Formula; System; Method; Remark; Quadrupole coupling C_Q of ⁷¹Ga [MHz]
amorphous InGaZnO4 quenched at 3 K/ps; "Ga atom (bonded to 4 O; 3.83 Å from the defect) at an O vacancy holding one H (charge -1; as H on metal; the missing O was bonded to 2 Ga and 2 Zn; nearest metals Zn at 1.3 Å, Zn at 1.6 Å, Ga at 2.3 Å, In at 2.8 Å and Ga at 3.2 Å)"; HSE06 on r2SCAN geometries; "such values missed their lab check; a learned potential made the glass; it may ionize in a larger cell; metals trap two of the electrons, and in HSE06 such forms are almost never as stable as charge +1; the sign means little, as η is near 1"; 18.7